First-principles data

formula  case  method  remark  zero point energy (ZPE) [eV]
gaseous Cu(acac)(thf)⁻  doublet, in loosely held pieces, anion of: (acetylacetonato)(tetrahydrofuran)copper  ωB97X-D3(BJ)  the ion is at best metastable  6.271
gaseous Hf(NHtBu)(OMe)3⁻  doublet, anion of: (tert-butylamido)trimethoxohafnium  ωB97X-D3(BJ)  the ion is at best metastable  7.090